Calculated properties

La3Ni4P4 (space group Immm, #71) by r²SCAN -> calculated band gap Eg 0.00 eV
AlIn3O6 (space group R-3, #148) by HSE -> calculated band gap Eg 3.34 eV
Cd2CuInS4 (space group I-4, #82) by HSE -> calculated band gap Eg 1.46 eV
Zr2ZnN (space group P63/mmc) by r²SCAN -> calculated band gap Eg 0.00 eV